With r2SCAN+rVV10, we obtain for a neutral Pt interstitial in TiPt3Si6 (P3m1, no. 156) (30-atom host supercell) a mean density of states in a window of roughly ±0.4 eV centred on E_F of 0.321 states/eV per atom.
Calculations on Ag substituting for Cu in Y5CuTe4 (I4/m) (1 in 4) with BEEF-vdW yield a mean density of states in a window of roughly ±0.4 eV centred on E_F of 0.594 states/eV per atom.
With DFT-PBEsol, we obtain for a neutral Mn-on-Au antisite in Mn2AuS4 (Fd-3m, no. 227) (28-atom host supercell) a mean density of states in a window of roughly ±0.4 eV centred on E_F of 0.600 states/eV per atom, a spin polarization ratio near the Fermi energy of -63.44 %, a M_tot per cell of 23.71 μB and a highest spin magnetic moment among all atomic sites of 3.571 μB.
Calculations on Co3Pd2 (P-6m2) with DFT (LDA) yield a mean density of states in a window of roughly ±0.4 eV centred on E_F of 1.141 states/eV per atom, a spin polarization ratio near the Fermi energy of -49.35 % and a highest spin magnetic moment among all atomic sites of 1.939 μB.